DFT results

Calculations on TaTi4SiGe6 (P2) with GGA-PBEsol yield a volumetric mass density of 7.427 g/cm^3, an average nearest-neighbor distance of 2.629 Å, a unit-cell parameter a of 4.977 Å, a b of 8.441 Å, a length of lattice vector c of 5.068 Å and a β (conventional cell) of 118.6 °.

With HSE06@PBE, we obtain for Ge4SSeTe2 (Pm) a computed E_g^dir of 1.056 eV.